Calculated properties

Calculations on filled skutterudite YbFe4P12 with r²SCAN yield a mean Bader basin volume (Yb) of 13.9 Å³, a mean Bader basin volume (Fe) of 10.0 Å³ and a mean Bader basin volume (P) of 15.0 Å³. With r²SCAN, we obtain for HfVSi (Pnma) a mean Bader basin volume (Hf) of 14.5 Å³, a mean Bader basin volume (V) of 12.5 Å³ and a mean Bader basin volume (Si) of 20.5 Å³. With r2SCAN+U+rVV10, we obtain for Tl5CoCl8 (I-4m2) a mean Bader basin volume (Tl) of 33.3 Å³, a mean Bader basin volume (Co) of 11.5 Å³ and a mean Bader basin volume (Cl) of 34.7 Å³. Calculations on Ag4ZnSn (P4/mmm) with r²SCAN yield a mean Bader basin volume (Ag) of 18.2 Å³, a mean Bader basin volume (Zn) of 13.0 Å³ and a mean Bader basin volume (Sn) of 22.8 Å³. Calculations on LaMg15 (P-6m2) with r²SCAN yield a mean Bader basin volume (La) of 52.9 Å³ and a mean Bader basin volume (Mg) of 22.2 Å³. Calculations on cesium hydroxide (Pnma) with r²SCAN yield a mean Bader basin volume (Cs) of 34.4 Å³, a mean Bader basin volume (O) of 18.9 Å³ and a mean Bader basin volume (H) of 2.3 Å³. Calculations on YBSe3 (P2_1/c) with r²SCAN yield a mean Bader basin volume (Y) of 15.6 Å³, a mean Bader basin volume (B) of 7.3 Å³ and a mean Bader basin volume (Se) of 29.8 Å³. With r²SCAN, we obtain for Sr2HfO4 (P42/ncm) a mean Bader basin volume (Sr) of 17.4 Å³, a mean Bader basin volume (Hf) of 9.7 Å³ and a mean Bader basin volume (O) of 15.5 Å³. Calculations on La2Y3Ge4 (P21/c) with r²SCAN yield a mean Bader basin volume (La) of 24.3 Å³, a mean Bader basin volume (Y) of 17.1 Å³ and a mean Bader basin volume (Ge) of 33.3 Å³. With r2SCAN+rVV10, we obtain for CaAg2NpCl8 (P2/m) a mean Bader basin volume (Ag) of 19.4 Å³, a mean Bader basin volume (Ca) of 13.3 Å³, a mean Bader basin volume (Np) of 18.5 Å³ and a mean Bader basin volume (Cl) of 30.7 Å³. Calculations on NaLiPb2Cl6 (R3) with r2SCAN+rVV10 yield a mean Bader basin volume (Na) of 8.6 Å³, a mean Bader basin volume (Li) of 3.7 Å³, a mean Bader basin volume (Pb) of 25.6 Å³ and a mean Bader basin volume (Cl) of 32.2 Å³. Calculations on Na4La3NpTe8 (R-3m) with r2SCAN+rVV10 yield a mean Bader basin volume (Na) of 10.3 Å³, a mean Bader basin volume (La) of 23.5 Å³, a mean Bader basin volume (Np) of 24.2 Å³ and a mean Bader basin volume (Te) of 50.6 Å³. With r2SCAN+rVV10, we obtain for LiBaAlBi2 (I-4m2) a mean Bader basin volume (Li) of 3.8 Å³, a mean Bader basin volume (Ba) of 30.1 Å³, a mean Bader basin volume (Al) of 15.9 Å³ and a mean Bader basin volume (Bi) of 48.7 Å³. Calculations on ZrNiPt2 (I4/mmm) with r²SCAN yield a mean Bader basin volume (Zr) of 11.7 Å³, a mean Bader basin volume (Ni) of 12.2 Å³ and a mean Bader basin volume (Pt) of 18.7 Å³. With r2SCAN+rVV10, we obtain for C2H14N2Nd2O16S4 (P21/c) a mean Bader basin volume (N) of 12.6 Å³, a mean Bader basin volume (H) of 3.2 Å³, a mean Bader basin volume (Nd) of 15.9 Å³, a mean Bader basin volume (C) of 8.0 Å³, a mean Bader basin volume (S) of 8.4 Å³ and a mean Bader basin volume (O) of 15.8 Å³. With r²SCAN, we obtain for SrZnGaAl2 (I4mm) a mean Bader basin volume (Sr) of 18.8 Å³, a mean Bader basin volume (Zn) of 24.3 Å³, a mean Bader basin volume (Ga) of 28.4 Å³ and a mean Bader basin volume (Al) of 15.4 Å³. With r²SCAN, we obtain for LaAlUO6 (P-31c) a mean Bader basin volume (La) of 19.3 Å³, a mean Bader basin volume (Al) of 3.2 Å³, a mean Bader basin volume (U) of 14.3 Å³ and a mean Bader basin volume (O) of 14.8 Å³. With r²SCAN, we obtain for AgIrAsO6 (P-31c) a mean Bader basin volume (Ag) of 15.9 Å³, a mean Bader basin volume (Ir) of 11.2 Å³, a mean Bader basin volume (As) of 6.2 Å³ and a mean Bader basin volume (O) of 12.1 Å³. Calculations on CeCl3·7H2O (P-1) with r2SCAN+rVV10 yield a mean Bader basin volume (Ce) of 17.1 Å³, a mean Bader basin volume (O) of 17.0 Å³, a mean Bader basin volume (H) of 2.1 Å³ and a mean Bader basin volume (Cl) of 31.8 Å³. With r2SCAN+rVV10, we obtain for BaSc2P2 (I4/mmm) a mean Bader basin volume (Ba) of 29.2 Å³, a mean Bader basin volume (Sc) of 12.7 Å³ and a mean Bader basin volume (P) of 35.4 Å³. Calculations on Ruddlesden-Popper dicalcium manganate (I4_1/acd) with r2SCAN+U yield a mean Bader basin volume (Ca) of 11.5 Å³, a mean Bader basin volume (Mn) of 6.4 Å³ and a mean Bader basin volume (O) of 12.8 Å³. With r²SCAN, we obtain for La2Pt4In3Si (P-4m2) a mean Bader basin volume (La) of 22.7 Å³, a mean Bader basin volume (Pt) of 25.6 Å³, a mean Bader basin volume (In) of 18.1 Å³ and a mean Bader basin volume (Si) of 16.6 Å³. Calculations on C10H16CaCuO10 (P-1) with r2SCAN+rVV10 yield a mean Bader basin volume (Ca) of 11.8 Å³, a mean Bader basin volume (Cu) of 11.7 Å³, a mean Bader basin volume (H) of 5.6 Å³, a mean Bader basin volume (C) of 6.9 Å³ and a mean Bader basin volume (O) of 16.1 Å³. Calculations on SbO(SO4) (P-1) with r²SCAN yield a mean Bader basin volume (Sb) of 12.8 Å³, a mean Bader basin volume (S) of 3.5 Å³ and a mean Bader basin volume (O) of 16.1 Å³.